Calculated properties

* rock salt lithium iodide: PBE0 νTO(Γ) 118 cm^-1 [expt.: zone-centre TO phonon 144 cm⁻¹ (NaCl structure)]